compound; symmetry; case; method; remark; IP [eV]
monoclinic HfO2; P21/c; (001) surface, 7.9 Å film; DFT (r2SCAN); doubtful: a label or description may not fit the structure that was computed; 7.5
Ge2SiC; R3m; (11-20) surface, 3.5 Å film; DFT-PBE; -; 4.8